{"formula": "3C-BaOsO3", "xc": "r2SCAN, for the best-conducting or the mean polarisation", "energy of the lowest-lying plasmon mode for the most conducting or the mean polarization [eV]": 1.71}
{"formula": "Cs2CdP2O7", "sg": "Pnma, orthorhombic", "xc": "r2SCAN with independent particles and HSE06's gap, where absorption reaches 1 per μm", "remark": "0.71 eV above the gap", "photon energy at which the absorption coefficient reaches 1 μm⁻¹ [eV]": 6.03}
{"formula": "Pb2GeCl6", "sg": "P21/c, monoclinic", "xc": "r2SCAN+rVV10", "atomic volume [Å^3/atom]": 25.8}
{"formula": "AgRhS2", "sg": "R-3m, rhombohedral", "xc": "DFT-r2SCAN", "enthalpy of formation [eV atom⁻¹]": -0.47}
{"formula": "PbZnTe2", "sg": "P3m1, trigonal", "xc": "r2SCAN+rVV10", "density [g/cm3]": 6.84, "cohesive energy E_c [eV atom⁻¹]": 2.89}
{"formula": "ScOs", "sg": "Pm-3m, cubic", "xc": "DFT-r2SCAN", "theoretical energy gap [eV]": 0.00}
{"formula": "LiIrSe2", "sg": "P-3m1, trigonal", "xc": "r2SCAN, of the electrons alone", "refractive index": 3.534, "birefringence": 0.820}
{"formula": "NaVSb2", "sg": "P-6m2, hexagonal", "xc": "DFT-PBEsol", "density [g/cm3]": 5.67, "D(E_F) [per eV per atom]": 0.62}